Computed values

We ran r²SCAN on Sc₈Ge₃SbTe₄ in R3̄m and found that its formation energy per atom is -1.21 eV/atom.
We ran r²SCAN on La₄InSnO in Cmcm and found that its formation energy per atom is -1.37 eV/atom.
We ran r²SCAN on Ba₂RhAgIn₆ in P3̄m1 and found that its formation energy per atom is -0.42 eV/atom.
We ran r2SCAN+rVV10 on ordered Sn₀.₅Ge₀.₅Se in R3m and found that its formation energy per atom is -0.28 eV/atom.
We ran r²SCAN on HfTiNi in Cmcm and found that its formation energy per atom is -0.25 eV/atom.
When Y₂TiRh₄As₃ in P4̄m2 is calculated with r²SCAN, the formation energy per atom is -1.05 eV/atom.
When Cu₃Fe₄CmO₁₂ in Im3̄ is calculated with r2SCAN+U, the formation energy per atom is -1.59 eV/atom.
We ran r²SCAN on Mg₄Zn₃ in I4/mmm and found that its formation energy per atom is -0.02 eV/atom.